DFT results

## hydroxylated α-cristobalite SiO2(101) (single silanols, 4.9 OH/nm²), band of the Si-O stretch of OH bonded to Si (mixed with the motion of the slab's own bonds; the lower in wavenumber of 2 such; one mode per cell) at the reacting site before the step O-Hf(C5H5)(NMe2)2* → O-HfH(C5H5)(NMe2)* + MeN=CH2 (earlier: HfCp(NMe2)3 binds at O-H and loses NMe2 as HNMe2), cell area 1.6 nm²
rev-vdW-DF2 results
remark: such values missed their lab check in r2SCAN+rVV10
harmonic vibrational wavenumber ν̃: 876 1/cm

## β-Si3N4(0001) with 6.0 NH2 and 6.0 NH per nm², band of the rock of NH2 bonded to Si (the higher in wavenumber of 2 such; one mode per cell) at the reacting site after the step N-H* + SiMe3(NMe2) → N-SiMe2(NMe2)* + CH4, 1.5 nm² cell
rev-vdW-DF2 results
remark: such values missed their lab check in r2SCAN+rVV10; the product may have lower forms
harmonic vibrational wavenumber ν̃: 888 1/cm

## H-passivated Si(001)-2×1, band of the rock of SiH2 bonded to two Si (mixed with the rock of GeH2 bonded to two Si; one mode per cell) at the reacting site before the step H* + H* → H2(g) (with one atom from each of two neighbouring top atoms that aren't dimerised (SiH-H and GeH-H); each site atom also has an outer H), cell area 2.4 nm²
DFT (PBEsol) results
remark: less sure, as it couples to atoms that were held
harmonic vibrational wavenumber ν̃: 380 1/cm